KLi2AuO2 (potassium lithium gold oxide) (Imm2, no. 44) by PBE -> volume per atom 16 A^3/atom
ZnSiN2 (P3m1, no. 156) by PBE0 -> theoretical Eg 2.9 eV
Cd4Zn4S7Se (P3m1, no. 156) by r2SCAN+D3(BJ) -> theoretical Eg 1.8 eV
Hf2TiN3 (hafnium titanium nitride) (P2/m, no. 10) by PET-OMAD-S (machine-learned potential) -> ΔEf -1.9 eV/atom
NbB2 (niobium boride) (P6/mmm, no. 191), cell parameters taken from ZrB2 by PBEsol (remark: without LO-TO splitting) -> highest Γ-point phonon frequency 721 cm⁻¹
Ge5Si3 (Cm, no. 8), (001) biaxial strain, ε = +3% by optB88-vdW -> E_strain 17.41 meV atom⁻¹, mean in-plane stress σ∥ (positive = tensile) 3.880 GPa
Ga5YN6 (P3m1) by PBE (remark: without LO-TO splitting) -> highest Γ-point phonon frequency 717 cm⁻¹
InGaAsSb (Pmm2, no. 25), (001) biaxial strain, ε = +1.5% by PBEsol+D3(BJ) -> theoretical Eg 0.0 eV
PbZnSSe (P3m1), at 2 GPa by SevenNet-l3i5 (machine-learned potential) -> volume per atom 28 A^3/atom
Ti6NbN7 (titanium niobium nitride) (R-3m, no. 166), ε_[0001] = -1.5%, uniaxial by r²SCAN -> density of states N(E) averaged over approximately EF ± 0.4 eV 0.416 states/eV per atom
LaYRu4Sb4 (C2/m) by MS2 (remark: doubtful: it includes the strain energy of another functional's geometry) -> ΔEf -0.5 eV/atom
ZrNbCN (P4mm), -1.5% uniaxial strain along [001] by PBE -> density of states N(E) averaged over approximately EF ± 0.4 eV 0.377 states/eV per atom, E_strain 4.807 meV atom⁻¹, applied uniaxial stress (σ > 0 for tension) -9.238 GPa
FeNiB (iron nickel boride) (Fmmm, no. 69), uniaxial [001] strain of +3%, laterally clamped by PBEsol (remark: doubtful) -> E_strain 9.974 meV atom⁻¹
intermetallic Au5Sn (R32, no. 155), (10-10) biaxial strain, ε = +0.8% by r²SCAN -> theoretical Eg 0.0 eV [experimental value: unstrained Au5Sn (R32): band gap 0 eV (a metal, no gap)]
ZrNbN2 (zirconium niobium nitride) (P4/mmm, no. 123), ε_[100] = +1.5%, uniaxial by PBEsol -> volume per atom 11 A^3/atom
WMoSe4 (tungsten molybdenum selenide) (P-6m2, no. 187) by rev-vdW-DF2 -> minimum optical phonon frequency ω_min at the Γ point (imaginary modes negative) 24.02 cm⁻¹